First-principles data

AFQMC on cohesion (against r2SCAN+rVV10) predicts that tetragonal Al2MgSe4 [No. 82] has a change in cohesive energy on going from DFT to auxiliary-field QMC of -0.07 eV per atom.